an independent-particle absorption spectrum (r2SCAN, shifted to HSE06's gap) gives LuYTaVO8 (I-4) (gap: HSE06, wavelength: 589, thickness: 500) an Abbe number Vd of 30.4. an independent-particle absorption spectrum (r2SCAN+U, shifted to HSE06's gap) predicts that LiMnF₄ (P2₁/c) (gap: HSE06, wavelength: 589, thickness: 500) has an Abbe number Vd of 27.8. an independent-particle absorption spectrum (r2SCAN, shifted to HSE06's gap) predicts that Rb₂LiIrF₆ (Fm3̄m) (gap: HSE06, wavelength: 589, thickness: 500) has an Abbe number Vd of 76.6. an independent-particle absorption spectrum (r2SCAN+U, shifted to HSE06's gap) predicts that orthorhombic LuFeO₃ (gap: HSE06, wavelength: 589, thickness: 500) has an Abbe number Vd of 18.8. an independent-particle absorption spectrum (r2SCAN, shifted to HSE06's gap) gives Na2MgF4 (Pbam) (gap: HSE06, wavelength: 589, thickness: 500) an Abbe number Vd of 115.8. an independent-particle absorption spectrum (r2SCAN, shifted to HSE06's gap) predicts that strontium hexafluorozirconate (Cmme) (gap: HSE06, wavelength: 589, thickness: 500) has an Abbe number Vd of 85.0. an independent-particle absorption spectrum (r2SCAN+U, shifted to HSE06's gap) predicts that LiCoFeO₃ (C2/m) (gap: HSE06, wavelength: 589, thickness: 500) has an Abbe number Vd of 12.6. an independent-particle absorption spectrum (r2SCAN, shifted to HSE06's gap) gives Cs2TlScF6 (I4/m) (gap: HSE06, wavelength: 589, thickness: 500) an Abbe number Vd of 46.7. an independent-particle absorption spectrum (r2SCAN, shifted to HSE06's gap) gives La₂Hf₄O₁₁ (Cm) (gap: HSE06, wavelength: 589, thickness: 500) an Abbe number Vd of 46.6. an independent-particle absorption spectrum (r2SCAN, shifted to HSE06's gap) gives Ba₂LuNbO₆ (C2/m) (gap: HSE06, wavelength: 589, thickness: 500) an Abbe number Vd of 30.4. an independent-particle absorption spectrum (r2SCAN+rVV10, shifted to HSE06's gap) gives Ba₂ScVO₆ (Fm3̄m) (gap: HSE06, wavelength: 589, thickness: 500) an Abbe number Vd of 9.5. an independent-particle absorption spectrum (r2SCAN+rVV10, shifted to HSE06's gap) predicts that TlCaI₃ (Cmcm) (gap: HSE06, wavelength: 589, thickness: 500) has an Abbe number Vd of 17.3. an independent-particle absorption spectrum (r2SCAN, shifted to HSE06's gap) gives Pb2O3 (R-3c) (gap: HSE06, wavelength: 589, thickness: 500) an Abbe number Vd of 8.4.